DFT results

Calculations on Ru2Ir (Immm) with PBE yield a density of states within about 0.2 eV of the Fermi level of 1.003 states/eV per atom and a mean Fermi velocity of 5.661 10⁵ m/s.